DFT results

SevenNet-0 (machine-learned potential) run on rhombohedral Al1 In1 Sb2 in R3m, #160, (11-20) face, 6.7 Å thick film finished: surface energy = 0.36 J/m2
GGA-PBE run on orthorhombic Al3 N2 P1 in Imm2, #44, (100) face, 6.7 Å thick film finished: electron affinity = 3.38 eV
optB86b-vdW run on monoclinic Fe1 Pd1 Si2 in P2_1, #4, (001) face, 18.7 Å thick film (remark: doubtful: it includes the strain energy of another functional's geometry) finished: surface energy = 1.92 J/m2
revPBE run on Ni1 Si1, slab cut parallel to the (001) plane, thickness ≈ 11 Å finished: work function = 4.32 eV
r²SCAN run on orthorhombic Ge1 Si1 W1 in Cmcm, #63, (010) face, 4.0 Å thick film finished: density of states within about 0.2 eV of the Fermi level = 0.385 states/eV per atom
GGA-PBE run on rock-salt CdS in Fm-3m, Bi substituting for S, 1 in 16 (remark: doubtful: it includes the strain energy of another functional's geometry) finished: substitution energy = 2.69 eV
MACE-MPA-0 (machine-learned potential) run on orthorhombic Ni1 Ru3 in Cmc2_1, #36, (110) face, 13.5 Å thick film finished: surface energy = 2.94 J/m2
GGA-PBEsol run on hexagonal Na3Sb in P63/mmc, (10-10) surface, 9.2 Å film finished: work function = 3.14 eV
GGA-PBEsol run on Ag2 La1 Mg1, slab cut parallel to the (110) plane, about 10 Å thick, orientation given in the ordered crystal's axes, with yttrium in place of the outermost lanthanum finished: work function = 3.31 eV
LAK run on orthorhombic Ge1 O4 Sn1 in Cmmm, #65, (010) face, 13.1 Å thick film finished: electron affinity = 6.20 eV
optB88-vdW run on monoclinic Se2 Te2 Ti1 Zr1 in Pm, #6, Cl atom occupying a Se lattice site (next to 2 Ti and 1 Zr), substituted fraction x = 1/8 finished: density of states within about 0.4 eV of the Fermi level = 0.402 states/eV per atom
r2SCAN+rVV10 run on hexagonal Nb1 Se4 W1 in P-6m2, #187, vanadium atom occupying a W lattice site, substituted fraction x = 1/4 finished: lattice constant a = 3.390 Å, lattice constant c = 12.93 Å, mean distance from the doped site to its 6 nearest neighbours = 2.506 Å, change in volume per atom = 0.035 %